At the LAK with a full core hole on r2SCAN geometries level, an O atom (neighbours Zn at 1.82 Å (which has 3 O), Zn at 1.90 Å (4 O), In at 2.14 Å (5 O)) in amorphous InGaZnO4 of low density (5.53 g/cm³) (defect-free, quenched sample 2, 1 eV broadening, energy scale calibrated to ZnO's measured peak) (remark: not checked against measurements; a learned potential made the glass) shows a maximum cross-section σ_max of the 1st of 3 O K-edge absorption peaks of 1.22 Mb, an O K-edge XANES peak height (absolute cross section, 2nd of 3 peaks) of 0.67 Mb and an absolute height of the 3rd of 3 oxygen K-edge absorption peaks of 0.58 Mb. According to r2SCAN+rVV10, a surface O atom (bonded to 3 Al; 3.8 Å below the adsorbate-free surface's top heavy atom) beside reacted InMe3 (split into C2H6In (on O) and CH3 (on Al)) on OH-terminated amorphous Al2O3 (7.2 OH nm⁻²) (adsorbed at a surface density of 0.90 × 10¹⁴ per cm²) (remark: one small patch, and a learned potential made the glass; the surface is metastable, as it has a lower form; other products may be lower) has a shortest O-Al bond distance of 1.80 Å and a largest bond length d(O–Al) of 1.89 Å.